Computed values

With HSE06, we obtain for C on Al's site next to Si on Al's site in α-Al2O3 (R-3c) (remark: C_Al–Si_Al(-2) has rearranged away from the named sites; the host may rearrange around C_Al–Si_Al(-2); the host may rearrange around C_Al(-3)) an Eb (positive if bound) for (C_Al–Si_Al)^{2-} from C_Al^{3-} + Si_Al^{+} of 1.92 eV.

Calculations on Ta on Hf's site next to Zr on Hf's site in HfO2 (Pca21) with HSE06 (remark: some electrons of Ta_Hf(-3) may be the host's own) yield an Eb (positive if bound) for (Ta_Hf–Zr_Hf)^{3-} from Ta_Hf^{3-} + Zr_Hf^{0} of 0.16 eV.

With HSE06, we obtain for a titanium-on-gallium substitution next to a beryllium-on-gallium substitution (Ti_Ga–Be_Ga) in beta-Ga2O3 (C2/m) an Eb (positive if bound) for (Be_Ga–Ti_Ga)^{+} from Be_Ga^{0} + Ti_Ga^{+} of 0.09 eV, an Eb (positive if bound) for (Be_Ga–Ti_Ga)^{0} from Be_Ga^{-} + Ti_Ga^{+} of 0.62 eV and an Eb (positive if bound) for (Be_Ga–Ti_Ga)^{-} from Be_Ga^{-} + Ti_Ga^{0} of 0.08 eV.

Calculations on a tungsten-on-indium substitution next to a fluorine-on-oxygen substitution (W_In–F_O) in GaInO4Zn (P2/m) (alloy in an ordered configuration) with HSE06 (remark: F_O–W_In(+4) may not be converged; W_In(+3) may not be converged) yield an Eb (positive if bound) for (F_O–W_In)^{4+} from F_O^{+} + W_In^{3+} of -0.92 eV.

With PBE0, we obtain for the nitrogen vacancy next to a boron-on-silicon substitution (V_N–B_Si) in sinoite (N2OSi2) (remark: B_Si–v_N(+2) can rearrange into a lower defect; B_Si–v_N can rearrange into a lower defect; v_N can rearrange into a lower defect) an Eb (positive if bound) for (B_Si–V_N)^{2+} from B_Si^{+} + V_N^{+} of 3.75 eV.

Calculations on a magnesium-on-zirconium substitution next to a magnesium-on-zirconium substitution (Mg_Zr–Mg_Zr) in monoclinic O2Zr (P2_1/c) with PBE0 (remark: the host may rearrange around Mg_Zr–Mg_Zr(-1)) yield an Eb (positive if bound) for (Mg_Zr–Mg_Zr)^{-} from Mg_Zr^{-} + Mg_Zr^{0} of 1.22 eV.

With r2SCAN, we obtain for an arsenic-on-silicon substitution next to an aluminum-on-silicon substitution (As_Si–Al_Si) in quartz (O2Si) (P3_221) an Eb (positive if bound) for (Al_Si–As_Si)^{+} from Al_Si^{0} + As_Si^{+} of 0.48 eV, an Eb (positive if bound) for (Al_Si–As_Si)^{0} from Al_Si^{-} + As_Si^{+} of 1.33 eV and an Eb (positive if bound) for (Al_Si–As_Si)^{2-} from Al_Si^{-} + As_Si^{-} of -0.91 eV.

With HSE06, we obtain for a strontium-on-hafnium substitution next to a gallium-on-hafnium substitution (Sr_Hf–Ga_Hf) in HfO4Zr (Pc) (alloy in an ordered configuration) an Eb (positive if bound) for Fermi level in the middle of the gap of 0.06 eV.

Calculations on B on Ga's site next to interstitial Ga in wurtzite GaN (P63mc) with HSE06 (remark: B_Ga–Ga_i(+3) has rearranged away from the named sites) yield an Eb (positive if bound) for Fermi level at the valence band maximum of 3.27 eV and an Eb (positive if bound) for Fermi level in the middle of the gap of 3.31 eV.

With PBE0, we obtain for Ga on In's site next to Ga on In's site in bixbyite In2O3 (Ia-3) an Eb (positive if bound) for (Ga_In–Ga_In)^{+} from Ga_In^{0} + Ga_In^{+} of 0.21 eV and an Eb (positive if bound) for (Ga_In–Ga_In)^{0} from Ga_In^{0} + Ga_In^{0} of -0.13 eV.

With HSE06, we obtain for a copper-on-zinc substitution next to a chlorine-on-oxygen substitution (Cu_Zn–Cl_O) in wurtzite OZn an Eb (positive if bound) for Fermi level at the valence band maximum of 0.14 eV, an Eb (positive if bound) for Fermi level in the middle of the gap of 0.34 eV, an Eb (positive if bound) for Fermi level at the conduction band minimum of 0.81 eV and an Eb (positive if bound) for neutral defects of 0.81 eV.

With HSE06, we obtain for the silicon vacancy next to a gallium-on-silicon substitution (V_Si–Ga_Si) in 4H-CSi (P6_3mc) (remark: Ga_Si–v_Si can rearrange into a lower defect; v_Si can rearrange into a lower defect) an Eb (positive if bound) for (Ga_Si–V_Si)^{2-} from Ga_Si^{-} + V_Si^{-} of -0.56 eV and an Eb (positive if bound) for (Ga_Si–V_Si)^{3-} from Ga_Si^{-} + V_Si^{2-} of -0.81 eV.

With r2SCAN, we obtain for a silicon-on-aluminum substitution next to a boron-on-aluminum substitution (Si_Al–B_Al) in wurtzite AlN (P6_3mc) an Eb (positive if bound) for (B_Al–Si_Al)^{2+} from B_Al^{+} + Si_Al^{+} of -0.32 eV, an Eb (positive if bound) for (B_Al–Si_Al)^{+} from B_Al^{0} + Si_Al^{+} of 0.05 eV and an Eb (positive if bound) for (B_Al–Si_Al)^{-} from B_Al^{0} + Si_Al^{-} of 1.00 eV.

Calculations on a fluorine-on-oxygen substitution next to an aluminum-on-germanium substitution (F_O–Al_Ge) in hexagonal GeO2 with r2SCAN (remark: Al_Ge–F_O(-2) is lower with its parts further apart) yield an Eb (positive if bound) for (Al_Ge–F_O)^{2-} from Al_Ge^{-} + F_O^{-} of -0.89 eV.

Calculations on Nb on Sn's site next to a vacancy of Sn in rutile SnO2 (P42/mnm) with PBE0 (remark: Nb_Sn–v_Sn(+1) can rearrange into a lower defect; the host may rearrange around Nb_Sn–v_Sn(+1); Nb_Sn–v_Sn can rearrange into a lower defect; v_Sn(0) can rearrange into a lower defect; the host may rearrange around v_Sn(0); v_Sn can rearrange into a lower defect) yield an Eb (positive if bound) for (Nb_Sn–V_Sn)^{+} from Nb_Sn^{+} + V_Sn^{0} of 1.65 eV.

Calculations on the lanthanum vacancy next to a hafnium-on-lanthanum substitution (V_La–Hf_La) in hexagonal La2O3 with PBE0 yield an Eb (positive if bound) for (Hf_La–V_La)^{2-} from Hf_La^{+} + V_La^{3-} of 0.64 eV.